Crystal; System; Functional; Remark; Result
the gas-phase ion-pair formation e⁻ + Ru(Me-amd)(CO) → Ru(Me-amd)⁻ + CO⁺ + e⁻; Me-amd: N,N'-dimethylacetamidinato; B2GP-PLYP-D3(BJ)//ωB97X-D3(BJ); not checked against measurements; thermodynamic energy threshold E_thr at 0 K 16.31 eV
amorphous Si3N4 film surface with NH2 and NH site densities of 4.3 and 4.3 nm⁻², respectively; reaction NH2* + CF3C2H4SH → C3H4F3S* + NH3, 10 Pa gas pressure, 1.16 nm² cell; transition-state theory on HSE06-D3(BJ)//r²SCAN+rVV10; "r2SCAN+rVV10 missed its lab check on sticking probabilities; its edge-sharing tetrahedra may be unusually reactive; one patch of a glass that a learned potential made; the slab has a lower form"; "kB T² d ln k/dT for the reaction from the adsorbed state at 250 °C 0.99 eV; log k (base 10, k in s⁻¹) for the surface reaction from the adsorbed state at 250 °C 2.2; log10 of the reverse rate constant in s⁻¹ at 250 °C 0.9; log10 of the reactive sticking coefficient at 250 °C -8.1"